## Sr$_{2}$ZrSnO$_{6}$ (P2$_{1}$/c, #14)
SevenNet-0 (machine-learned potential) results
Voigt–Reuss–Hill shear modulus: 75.61 GPa
VRH-averaged elastic modulus E: 193.3 GPa
Poisson's ratio ν$_{H}$ in the Hill approximation: 0.278
polycrystalline P-wave velocity: 6.578 km/s
transverse sound velocity v$_{t}$ of the polycrystalline aggregate: 3.647 km/s
elastic Debye temperature θ$_{D}$: 501.2 K